{"formula": "polar orthorhombic (Pca21) Hf0.25Zr0.75O2 with Ca on 6.25% of the cation sites and compensating vacancies on 3.12% of the O sites", "case": "stress-free, one quasi-random Zr23Hf7Ca2O62 cell, single domain, axis 1 the long one and 3 along the polarization as counted from fluorite", "xc": "PBEsol", "remark": "not checked against measurements", "elastic constant C11 [GPa]": 338, "elastic constant C22 [GPa]": 350, "elastic constant C33 [GPa]": 355, "elastic constant C23 [GPa]": 123, "elastic constant C13 [GPa]": 114, "elastic constant C12 [GPa]": 140}